compound	symmetry	functional	maximum ρλ over the transport axes [×10⁻¹⁶ Ω m²]
CsTlAgCl4	Cmcm	r2SCAN+rVV10	528
Mg3Pd2Pt	P-3m1	DFT (r2SCAN)	11.8